{"formula": "PtS", "sg": "P4₂/mmc, No. 131", "case": "palladium replacing platinum (Pd_Pt), 1 of 16 replaced", "xc": "HSE06 hybrid DFT", "calculated largest energy gap near the Fermi level [eV]": 1.512, "calculated E_LUMO − E_HOMO [eV]": 1.512, "experiment": "PtS (tetragonal, B17, P42/mmc): band gap 0.64 eV (polycrystal, thermal gap, p-type)"}
{"formula": "HfNb3C4", "sg": "Cmmm", "case": "Sc substituting for Nb (site 1 of 2), 1 in 12", "xc": "r2SCAN+D3(BJ)", "substitution energy [eV]": -0.63}
{"formula": "VPd₂NiGe₂", "sg": "P4̄m2, No. 115", "case": "(001) slab, slab thickness = 19.9 Å", "xc": "r2SCAN meta-GGA", "net magnetization [μB/atom]": 0.45}
{"formula": "CsPb₂F₅", "sg": "I4/mmm, No. 139", "case": "neutral lead vacancy defect (v_Pb), pure-element reservoirs, 32-atom supercell", "xc": "BLYP", "remark": "doubtful: it includes the strain energy of another functional's geometry", "E_f [eV]": 5.27}
{"formula": "Cs₂ZnP₂Se₆", "sg": "P1̄, No. 2", "case": "arsenic replacing selenium (As_Se) (site 1 of 6), 1 of 24 replaced", "xc": "RS-DDH", "total magnetization of the cell [μ_B]": 1, "largest local spin magnetic moment μ_spin [μ_B]": 0.268}
{"formula": "CuAu-type NbIr", "case": "tin replacing iridium (Sn_Ir), 1 of 16 replaced", "xc": "PET-OMat-S (machine-learned potential)", "substitution energy [eV]": 0.92}
{"formula": "TiAl", "sg": "P3m1, No. 156", "case": "tantalum replacing titanium (Ta_Ti) (site 1 of 5), 1 of 20 replaced", "xc": "rev-vdW-DF2", "near-Fermi-level density of states (DOS, window half-width ≈ 0.4 eV) [states/eV per atom]": 0.888}
{"formula": "Nb₂VMo₅", "sg": "I4/mmm, No. 139", "xc": "TASK", "near-Fermi-level density of states (DOS, window half-width ≈ 0.4 eV) [states/eV per atom]": 0.550}
{"formula": "Hf₂N₂O", "sg": "P2₁/m, No. 11", "xc": "r2SCAN+rVV10", "average volume per atom [Å3/atom]": 12.3}
{"formula": "TiV5", "sg": "Cmmm", "case": "(100) surface, 6.4 Å film", "xc": "DFT-LDA", "calculated bandgap energy [eV]": 0.00}
{"formula": "Ba2VS4", "sg": "P21/m", "case": "neutral Ba vacancy (11-fold site), 28-atom cell, from the pure elements", "xc": "r2SCAN+D3(BJ)-ATM", "remark": "doubtful: it includes the strain energy of another functional's geometry", "E_f [eV]": 4.93}
{"formula": "Nb₃Cu", "sg": "P4/nmm, No. 129", "xc": "r2SCAN+rVV10", "near-Fermi-level density of states (DOS, window half-width ≈ 0.4 eV) [states/eV per atom]": 0.830}